Calculations on a Ga atom (bonded to 4 O; 2.96 Å from the defect) at an O vacancy holding two H (charge 0; as two H on metals; the missing O was bonded to 2 Ga and 2 Zn; nearest metals Zn at 1.9 Å, Ga at 2.0 Å, Ga at 2.1 Å, Zn at 2.4 Å and Zn at 3.4 Å) in a-In–Ga–Zn–O with cation ratio In:Ga:Zn = 1:3:2 with r2SCAN (remark: such values missed their lab check; a learned potential made the glass) yield a ⁷¹Ga QCC (C_Q) of -18.7 MHz and an asymmetry parameter of the nuclear quadrupole interaction of 0.81.